Simulation summary

Calculations on Ge on Si's site next to vanadium (V, which isn't a vacancy) on Si's site in 4H-SiC (P63mc) (4H polytype, charge +1, on the Si site with 4 C at 1.89 to 1.90 Å and the Si site with 4 C at 1.88 to 1.89 Å) with r2SCAN yield a C Bader charge (one atom, 1.2 Å from the defect center) of -2.07 e, a mean net Bader charge of 2 carbon atoms located 2.5 Å from the center of the defect (algebraically lower of 2 site types there) of -2.46 e, a mean Bader charge on the 2 C atoms in the higher-valued of 2 groups at 2.5 Å from the defect centre of -2.37 e, a Si Bader charge (one atom, 2.7 Å from the defect center) of 2.78 e, a C Bader charge (one atom, 3.3 Å from the defect center) of -2.37 e and a C Bader charge (one atom, 3.4 Å from the defect center) of -2.44 e.